Computed values

GaN(10-10) (one OH per top Ga, one H per top N) after HF adsorption of 2.0 nm⁻², simulation cell with a 0.99 nm² cross-section parallel to the surface / r2SCAN+rVV10 (remark: a rebuilt layer, which a real surface needn't reach) / mean Bader charge per added hydrogen atom bonded to 1 O: 0.63 e / d(H-O), mean for added H bonded to 1 O: 0.982 angstrom
Ge(100)-(2×1), with one H on each dimer atom, after replacing 3.1 H per nm² by Br, 1.28 nm² cell / r2SCAN+rVV10 / mean Bader charge per added bromine atom bonded to 1 Ge: -0.46 e / d(Br-Ge), mean for added Br bonded to 1 Ge: 2.331 angstrom
adatom–rest-atom Si(111)(2×2) dosed from the pristine state to 2.0 adsorbed HF per nm², simulation cell with a 1.53 nm² cross-section parallel to the surface / r2SCAN+rVV10 (remark: a rebuilt layer, which a real surface needn't reach) / mean Bader charge per added hydrogen atom bonded to 1 Si: -0.66 e / d(H-Si), mean for added H bonded to 1 Si: 1.495 angstrom
bare Ag(111) following oxygen adsorption, 4.6 × 10¹⁴ cm⁻² O added, simulation cell with a 0.86 nm² cross-section parallel to the surface / r2SCAN+rVV10 (remark: a rebuilt layer, which a real surface needn't reach) / mean Bader charge per added oxygen atom bonded to 3 Ag: -0.90 e / d(O-Ag), mean for added O bonded to 3 Ag: 2.089 angstrom
initially clean ZrN(100) with 7.2 nm⁻² of N replaced, each by 3 F, simulation cell with a 0.84 nm² cross-section parallel to the surface / r2SCAN+rVV10 (remark: a rebuilt layer, which a real surface needn't reach) / mean Bader charge per added fluorine atom bonded to 2 Zr: -0.75 e / d(F-Zr), mean for added F bonded to 2 Zr: 2.125 angstrom
SrTiO3(001) (tetragonal, SrO-terminated), bare before adsorption of 14.9 HF per nm², simulation cell with a 1.21 nm² cross-section parallel to the surface / r2SCAN+rVV10 (remark: a rebuilt layer, which a real surface needn't reach) / mean Bader charge (added F bonded to 2 Sr and 1 Ti, with at least one of those over 0.6 Å above it): -0.81 e / mean F-Ti bond length (added F bonded to 2 Sr and 1 Ti, with at least one of those over 0.6 Å above it): 2.003 Å / mean F-Sr bond length (added F bonded to 2 Sr and 1 Ti, with at least one of those over 0.6 Å above it): 2.598 Å
bare Ir(100) following fluorine adsorption, 27.2 × 10¹⁴ cm⁻² F added, simulation cell with a 1.18 nm² cross-section parallel to the surface / r2SCAN+rVV10 (remark: a rebuilt layer, which a real surface needn't reach) / mean Bader charge per added fluorine atom bonded to 2 Ir: -0.56 e / d(F-Ir), mean for added F bonded to 2 Ir: 2.047 angstrom